Simulation summary

| Crystal | Symmetry | System | Functional | Remark | Isotropic ¹¹B hyperfine coupling constant [MHz] | Dipolar hyperfine coupling T of ¹¹B (A∥ = a_iso + 2T) [MHz] |
|---|---|---|---|---|---|---|
| c-BN | - | carbon-for-nitrogen substitution adjacent to a sulfur-for-nitrogen substitution, charge +1, spin 1/2, about Cs symmetry, nucleus: B with 4 N at 1.56 to 1.58 Å, 3.97 Å from the atom with the most spin | HSE06 | in a test radical the isotropic part was over 25% off the all-electron value | 3.28 | 2.09 |
| ZB GaAs | - | boron-for-gallium substitution adjacent to a vacant gallium site, charge -1, spin 1, about Cs symmetry, nucleus: B with 4 As at 2.12 to 2.16 Å, part of the defect, 2.12 Å from the atom with the most spin | HSE06 | in a test radical the isotropic part was over 25% off the all-electron value | -3.41 | 0.63 |
| wurtzite AlN | P63mc | B on Al's site next to Ca on Al's site, charge +1, spin 1, about C1 symmetry, nucleus: B with 3 N at 1.45 to 1.54 Å, part of the defect, 2.82 Å from the atom with the most spin | HSE06 | in a test radical the isotropic part was over 25% off the all-electron value | 0.36 | 0.35 |
| zircon-type HfSiO4 | - | boron-for-silicon substitution adjacent to an yttrium-for-hafnium substitution, charge -1, spin 1/2, about Cs symmetry, nucleus: B with 4 O at 1.46 to 1.49 Å, part of the defect, 1.48 Å from the atom with the most spin | HSE06 | in a test radical the isotropic part was over 25% off the all-electron value | -20.9 | -2.94 |